r²SCAN predicts that KCu<sub>2</sub>NbS<sub>4</sub> (Ama2) has an enthalpy of formation of -1.00 eV atom⁻¹.

r²SCAN gives ordered Hf<sub>0.2</sub>Zr<sub>0.8</sub>N (I4/m) an enthalpy of formation of -1.93 eV atom⁻¹.

HSE06 gives BeAl<sub>2</sub>SiN<sub>4</sub> (I-4) an enthalpy of formation of -1.37 eV atom⁻¹.

r²SCAN predicts that Ba<sub>3</sub>Al<sub>10</sub>TiO<sub>20</sub> (C2/m) has an enthalpy of formation of -3.33 eV atom⁻¹.